DFT results

orthorhombic CdPSb [I2$_1$2$_1$2$_1$, no. 24]; HSE06 hybrid DFT; computed smallest direct gap 1.460 eV
monoclinic Cu$_4$KNb$_2$S$_8$Tl [Pm, no. 6], ε$_{biax}$ = +2% in the (100) plane; HSE06 hybrid DFT; computed smallest direct gap 2.500 eV
AlB2P3 [P3m1], on the lattice of AlB2As3; HSE06 hybrid DFT; computed smallest direct gap 2.145 eV
LuTaO4 [C2/m]; HSE06 hybrid DFT; computed smallest direct gap 5.957 eV